Calculated properties

WC gives a (010)-oriented film of Cu2Ni (about 11 Å thick, with Fe for the outermost Cu) a density of states within about 0.2 eV of the Fermi level of 0.816 states/eV per atom and a spin polarisation near the Fermi level of -48.28 %. DFT-r2SCAN predicts that the AlAsGaSb(11-20) surface in P3m1 (6.3 Å film) has an electron affinity of 4.61 eV.